r2SCAN+rVV10, for the best-conducting or the mean polarisation predicts that intermetallic BaMgBi2 (space group I4/mmm) has a first plasmon energy Ep (best-conducting or mean polarisation) of 1.62 eV.

r2SCAN, for the best-conducting or the mean polarisation predicts that AuZnGe (gold zinc germanide) (space group F-43m) (remark: above a zero of ε1 at 1.99 eV that is too damped to count) has a first plasmon energy Ep (best-conducting or mean polarisation) of 12.63 eV.